r2SCAN+rVV10 gives the reaction O-Hf(MeCp)2(OMe)* + H2S → O-Hf(MeCp)2(SH)* + MeOH (co-reactant's ligand exchange; following O-H* + Hf(MeCp)2Me(OMe) → O-Hf(MeCp)2(OMe)* + CH4; the grafted Hf is bonded to one O of the surface) on α-cristobalite SiO₂(101) with 4.9 Q3 silanols (single Si-OH) per nm² (lateral cell area of 1.63 nm²) a Bader atomic charge Q(Hf) of the reacting atom in the transition-state structure of 2.38 e, a Bader atomic charge Q(O) of the reacting atom in the transition-state structure of -1.21 e, a Bader atomic charge Q(S) of the reacting atom in the transition-state structure of -0.41 e and a Bader atomic charge Q(H) of the reacting atom in the transition-state structure of 0.41 e.
RPBE predicts that As on the Si site at the (110) twin boundary in MnP-type NiSi (solute concentration at the boundary of 1 atom/0.68 nm²) (remark: not checked against measurements; the fracture surfaces are metastable) has a solute-induced change in the work of separation per solute atom in the Rice-Wang model, lowest-energy site on either fracture surface (negative = embrittling) of -1.19 eV.
CCSD(T)//ωB97X-D3(BJ) predicts that the gas-phase dissociative electron attachment e⁻ + SeO2(OH)2 → SeO(OH)2⁻ (as loosely held pieces) + O (remark: not checked against measurements) has an Eth (thermochemical, 0 K) of 0.71 eV.
DFT (r2SCAN) gives an O vacancy (charge +1; the missing O was bonded to 2 In and 1 Ga; nearest metals Ga at 1.8 Å, In at 2.2 Å, In at 2.2 Å, Ga at 3.3 Å and Ga at 3.5 Å) in amorphous In-Ga-Zn-O (In:Ga:Zn = 1:1:2) (remark: not checked against measurements; a learned potential made the glass; it may ionize in a larger cell; this form is never the stable one in HSE06) a standard deviation of the full EPR spectrum due to In, Ga and H hyperfine splittings of 107.7 mT, an rms width of the whole ESR spectrum from In, Ga and H hyperfine coupling with the dominant nucleus omitted of 57.5 mT and a spin-density participation ratio normalised to a cell of about 160 atoms of 0.091.
hybrid DFT (HSE06) predicts that the V_Si-Ga_Si complex in Si (charge -1, spin 1, about C3v symmetry, nucleus: Si with 4 Si at 2.36 to 2.37 Å, 3.98 Å from the atom with the most spin, mean of 3 alike) (remark: the isotropic part lacks core polarization) has an eigenvalue of A(²⁹Si) closest to zero of -8.55 MHz, a median-magnitude eigenvalue of A(²⁹Si) of -8.82 MHz and a largest-magnitude principal value of the ²⁹Si hyperfine tensor of -13.6 MHz.
PBE0-D3(BJ)//ωB97X-D3(BJ) gives the gas-phase dissociation MoCl5(SMe) → MoCl5 + SMe (remark: not checked against measurements) a bond dissociation energy (BDE) at 0 K of 0.85 eV.
RPBE//rev-vdW-DF2 gives an adlayer of Cp on Al/Ir-terminated IrAl(110) (lateral cell area: 1.02 nm²) (remark: not checked against measurements) a mean energy of formation per adsorbate from CH₄(g) and H₂(g) at 1.0 per nm² of 6.36 eV, a mean energy of formation per adsorbate from CH₄(g) and H₂(g) at 2.0 per nm² of 6.44 eV and a mean energy of formation per adsorbate from CH₄(g) and H₂(g) at 3.9 per nm² of 6.94 eV.
transition-state theory on optB88-vdW//r2SCAN+rVV10 gives the reaction [C4H10O3P]H* + HfCl4 → [C4H10O3P]HfCl3* + HCl at a full inhibitor layer of butylphosphonic acid (bound by BuPO3H2 + OH* → PC4H10O3* + H2O; 4.5 per nm²) on hydroxylated monoclinic ZrO₂(1̄11) with 4.5 bridging OH nm⁻² (lateral cell area 1.33 nm², under 10 Pa of gas) (remark: not checked against measurements; an unconfirmed saddle; the reference layer relaxed to a lower form; with estimated vibrations) an Arrhenius activation energy of the reaction from the adsorbed state at 250 °C of 1.36 eV, a decadic logarithm of the rate coefficient in s⁻¹ for reaction out of the adsorbed state at 250 °C of 0.0 and a log10 of the probability of reaction per gas-surface collision at 250 °C of -5.2.
rev-vdW-DF2 gives CH(ads) on Mo(110) (remark: this method missed its lab check) an E_form using CH₄ gas and H₂ gas as references of 0.17 eV.
DFT (r2SCAN) predicts that antipolar o-Hf₀.₅Zr₀.₅O₂ (Pbca) with 6.25% Gd cation substitution compensated by 1.56% vacancies on the O sublattice (in-plane cell vectors of the polar phase's (001) plane scaled by -2% biaxial strain, own orientation of lowest energy, one special quasi-random Hf₁₅Zr₁₅Gd₂O₆₃ cell) (remark: not checked against measurements) has a short lattice constant of the pseudocubic cell of 4.969 angstrom, an intermediate pseudocubic lattice constant of 5.178 angstrom and a longest pseudocubic lattice constant of 5.278 angstrom.
HSE06//r2SCAN+rVV10 gives the removal of one surface atom as GeBr4(g) on originally adsorbate-free Ge(100) with buckled dimer rows in p(2×2) order, with 6.3 HBr nm⁻² added by adsorption (A = 1.28 nm² per surface cell) (remark: not checked against measurements; a rebuilt layer, which a real surface needn't reach; an upper bound) a lowest removal energy found among the sites, with any ligands supplied by the surface of 2.98 eV.
ωB97M-V//ωB97X-D3(BJ) gives gaseous NHCl2 (name: dichloroamine) (remark: not checked against measurements) an IE_ad of 9.48 eV, an adiabatic electron affinity EA_ad (anion fragments into a weakly bound complex) of 2.26 eV and a VDE of the anion (dissociated into weakly bound fragments) of 4.32 eV.
HSE06 on r2SCAN geometries predicts that an O atom (neighbours In at 2.08 Å (which has 5 O), Zn at 2.10 Å (5 O), In at 2.13 Å (5 O); 2.58 Å from the defect) at an O vacancy (charge +1; the missing O was bonded to 2 In, 1 Ga and 1 Zn; nearest metals Zn at 1.8 Å, In at 2.0 Å, Ga at 2.1 Å, In at 3.1 Å and Ga at 3.6 Å) in a-InGaZnO₄ (cooling rate 3 K/ps) (remark: a learned potential made the glass; it may ionize in a larger cell; this form is never the stable one in HSE06) has a s contribution to the local spin moment in the PAW sphere of 0.004 electrons and a p component of the local spin magnetization in the PAW sphere of 0.055 electrons.
harmonic transition-state theory on optB88-vdW//rev-vdW-DF2 gives the bond-breaking step that turns adsorbed CHNH₂ into adsorbed CNH₂ plus hydrogen adatom on Hf/N-terminated HfN(100) (remark: the same calculation in rev-vdW-DF2 missed its lab check on barriers; the program warned about an electronic state) a log10(kf/s⁻¹) at 200 °C of 0.6, a log10(kf/s⁻¹) at 300 °C of 2.7, a log10(kf/s⁻¹) at 400 °C of 4.2 and a log10 of the site-normalized backward rate constant in s⁻¹ at unit coverages, 300 °C of 5.2.
r2SCAN+rVV10 gives the perovskite phase of NdInO₃ (orthorhombic Pnma, zero stress) (remark: not checked against measurements) an effective coordination number of In of 6, a largest indium shift from the ideal position of 0.00 angstrom and a largest oxygen shift from the ideal position of 0.75 angstrom.
HSE06-D3(BJ)//r2SCAN+rVV10 predicts that the reaction N-AlCl2* + NH3 → N-AlCl(NH2)* + HCl (co-reactant's ligand exchange; following N-H* + AlCl3 → N-AlCl2* + HCl; the grafted Al is bonded to one N and two NH2 of the surface) on (0001) surface of β-Si₃N₄ covered by 6.0 NH₂ and 6.0 NH per nm² (lateral cell area of 1.50 nm²) (remark: not checked against measurements) has an E_ads before reaction (negative = bound) of -0.43 eV, an energy change on going from the separated reactants to the separated products of 1.28 eV, a reaction energy for the lowest-energy site found, between separated reactants and separated products of 0.97 eV, a reaction energy excluding product desorption (separated reactants to adsorbed products) of -0.16 eV and an energy needed to release the adsorbed product into the gas phase of 1.44 eV.
HISS predicts that a single F-for-O substitution in an amorphous oxide with cation composition In:Ga:Zn = 5:1:6 (O site originally coordinated by Ga (1.82 Å) and two In (2.15, 2.16 Å), EF at the CBM, referenced to ½F₂ and ½O₂) (remark: a learned potential made the glass; not checked against measurements; one site in one model; may include the glass's own relaxation) has a ΔEf (charge +1) of -0.52 eV and a ΔEf (charge -1) of 1.57 eV.
PBEsol ΔSCF on r2SCAN+rVV10 geometries gives a surface Ti atom (bonded to 8 Si, and to F of the adsorbate; 0.1 Å above the adsorbate-free surface's top heavy atom) beside intact adsorbed WF6 on bare, unpassivated (001) surface of the C54 polymorph of TiSi₂ (adsorbate coverage of 0.64 per nm²) (remark: its lab check passed, but had no case like this; the thin slab distorts; the surface is metastable, as it has a lower form; at best metastable, as a reacted form is lower) an EB(Ti 2p3/2) − EB(substrate Ti 2p3/2) of 0.86 eV.
harmonic transition-state theory on RPBE//rev-vdW-DF2 predicts that bond scission in adsorbed cyclo[CH₂CH₂CHCHCH] yielding CpH(ads) and H(ads) on CoSi(100) with a terminating layer of Co and Si has a log10(kf/s⁻¹) at 200 °C of 1.9, a log10(kf/s⁻¹) at 300 °C of 3.8, a log10(kf/s⁻¹) at 400 °C of 5.1 and a log10 of the site-normalized backward rate constant in s⁻¹ at unit coverages, 300 °C of 8.1.
DFT (LDA) predicts that wurtzite GaN with 25% Sc on the cation sublattice ((0001)-oriented film at -3% biaxial strain, single Ga₃₆Sc₁₂N₄₈ special quasirandom structure, lowest unconstrained polarization-switching path found for 48 formula units) (remark: not checked against measurements) has a ferroelectric switching barrier of 107.8 meV per formula unit.
PBEsol on r2SCAN+rVV10 geometries predicts that a vacuum-separated Hf₀.₅Zr₀.₅O₂ (001) slab containing 6 cation planes and constructed from the non-centrosymmetric orthorhombic structure (space group Pca2_1) (alternating hafnium and zirconium planes, polar c axis, 2 HCl taken up for every 26 Å² of each face, faces designated by the polarization as cut) (remark: not checked against measurements; the film left that phase as it relaxed, and what it became depends on the search) has a surface excess energy per unit area relative to the parent crystal and gaseous HCl at 0 K, averaged over both sides of -0.199 J m-2 and a relative energy (references: bulk monoclinic P21/c and free HCl, 0 K) of 1.2 meV per cation.
r2SCAN+rVV10 predicts that wurtzite Al₀.₇₅Sc₀.₂₅N with 8.33% Ga on the cation sublattice (film orientation (0001), -2% biaxial strain, Al₃₂Sc₁₂Ga₄N₄₈ simulation cell, one quasi-random structure) has an effective coordination number of Al of 4.0, a mean Al bond length of 1.886 angstrom, an effective coordination number of Ga of 4.0, a mean Ga bond length of 1.941 angstrom, an effective coordination number of Sc of 4.0 and a mean Sc bond length of 2.054 angstrom.
PBE0-D3(BJ)//ωB97X-D3(BJ) gives the dissociative (e,2e) reaction of gas-phase SiHF₂ leading to neutral SiHF and the F⁺ ion (remark: not checked against measurements) an Eth (thermochemical, 0 K) of 22.66 eV.
rev-vdW-DF2 with HSE06 band edges gives As_Te in rhombohedral Sb₂Te₃ (Wyckoff 6c, CN = 3 (Sb), d_avg = 3.00 Å, μi = μi(elemental phase)) (remark: an unsure finite-size correction; not checked against measurements) a midgap formation energy of 0.23 eV and a most stable charge state with the Fermi level at midgap of -1 e.
r2SCAN+rVV10 predicts that a free-standing (100) nanosheet of β-Ga₂O₃ (C2/m) containing 6 layers of cations (planes indexed in a 12.2 × 3.0 × 5.8 Å lattice, (2×1) surface mesh, loading of 4 H₂O/35 Å² on each face) (remark: not checked against measurements) has a mean cation q_Bader (cation layer 1 from the surface, two-face average) of 1.95 e, a mean cation q_Bader (cation layer 2 from the surface, two-face average) of 1.95 e and a mean cation q_Bader (cation layer 3 from the surface, two-face average) of 1.96 e.
one-shot HSE06 on r2SCAN+rVV10 orbitals and geometries predicts that a vacuum-separated Hf₀.₅Zr₀.₅O₂ (001) slab containing 6 cation planes and constructed from the non-centrosymmetric orthorhombic structure (space group Pca2_1) (polar axis c, Hf and Zr in alternate planes, 1×2 cell, with 2 × (OH⁻ added on the positive face and H⁺ added on the negative face), doped with 1 La for Hf and 1 interstitial H per 53 Å² cell, dopants in the outermost cation layer at the polarization's positive face) (remark: not checked against measurements; sensitive to the arrangement of H; the k-mesh can miss a band edge) has an ionization energy I at the face with positive polarization charge of 6.90 eV, an ionisation potential at the negatively polarised face of 6.47 eV, an electron affinity (positive polarization face) of 1.74 eV, an electron affinity E_vac − EC on the side with negative bound polarization charge of 1.31 eV and a theoretical band gap (counting any surface states) of 5.2 eV.
HSE06 on r2SCAN geometries predicts that an O atom (neighbours Zn at 1.86 Å (which has 3 O), Ga at 1.89 Å (4 O), Zn at 1.95 Å (3 O), Zn at 2.17 Å (3 O); 2.7 Å from the defect) at an O vacancy (charge 0; the missing O was bonded to 1 Ga and 2 Zn; nearest metals Zn at 1.6 Å, Ga at 1.6 Å, Zn at 2.2 Å, Zn at 2.6 Å and Ga at 3.3 Å) in amorphous In-Ga-Zn-O (In:Ga:Zn = 1:3:6) (remark: such values missed their lab check; a learned potential made the glass) has a ¹⁷O quadrupole coupling constant (C_Q) of 2.80 MHz and an EFG asymmetry parameter η of 0.84.
ωB97M-V/C-PCM//B3LYP-D4 predicts that hydrolysis of the Si–Ge bond in the SiGe cluster model SiH₂(OH)-Ge(GeH₃)₃ by H2O in aqueous solution (in neat water with 3 additional explicit waters, direct route without adduct formation) (remark: this method missed its lab check; ωB97M-V's barriers for Ge and SiGe are far above those from measured etch rates) has a Gibbs free energy barrier at 25 °C (largest rise from the reactants or any preceding minimum) of 60.9 kJ mol⁻¹ and a log10 of the pseudo-first-order Eyring rate constant per bond in s⁻¹ at 25 °C in pure water of 2.1.
ωB97X-D3(BJ) predicts that gaseous InMeF(dmp) (name: (3-dimethylaminopropyl)fluoro(methyl)indium) has a zero-point vibrational energy of 5.635 eV.
transition-state theory on RPBE//r2SCAN+rVV10 gives the reaction SiH2Cl2(g) → SiH2Cl* + Cl* (dissociative adsorption) at the two atoms of one dimer (bare Si and bare Si) on otherwise H-covered Si(001)-2×1, with one P atom in the nearest like top site that isn't bonded to the site (no H on P, 2.36 nm² cell) (remark: r2SCAN+rVV10 missed its lab check on barriers) a base-10 logarithm of the per-site rate (s⁻¹, per free site) of barrier crossing from the gas at 1 Torr and 400 °C of -0.8, a base-10 logarithm of the per-site rate (s⁻¹, per free site) of barrier crossing from the gas at 1 Torr and 600 °C of -0.3, a base-10 logarithm of the per-site rate (s⁻¹, per free site) of barrier crossing from the gas at 1 Torr and 800 °C of 0.1 and a base-10 logarithm of the per-site rate (s⁻¹, per free site) of barrier crossing from the gas at 1 Torr and 1000 °C of 0.4.
LAK on r2SCAN geometries predicts that a Zn atom (bonded to 4 O; 3.97 Å from the defect) at an O vacancy holding one H (charge -1; as H on metal; the missing O was bonded to 1 In, 2 Ga and 1 Zn; nearest metals Ga at 1.6 Å, In at 1.8 Å, Ga at 2.1 Å, Zn at 2.6 Å and Zn at 3.6 Å) in amorphous In-Ga-Zn oxide (In:Ga:Zn = 1:2:1) (remark: such values missed their lab check; a learned potential made the glass; metals trap two of the electrons, and in HSE06 such forms are almost never as stable as charge +1) has an electric quadrupole interaction constant C_Q(⁶⁷Zn) of 16.8 MHz.
PBEsol (partly with r2SCAN force constants) + T-matrix and Boltzmann transport gives Mo_C in diamond (C) (charge-neutral, N↑ − N↓ = 2) (remark: the same calculation in r2SCAN missed its lab check; leaves out scattering by the defect's spin or reorientation; from a small supercell, whose images affect the defect strongly) a phonon thermal conductivity at 300 K and a defect density of 1 × 10¹⁷ cm⁻³ of 2290 W/m·K, a phonon heat conductivity for 1 × 10¹⁸ defects per cubic centimetre at 300 K of 2130 W/m·K, a 300 K lattice thermal conductivity at a defect density of 1E19 cm-3 of 1440 W/m·K and a kph (300 K, defect conc. 1e20 cm⁻³) of 466 W/m·K.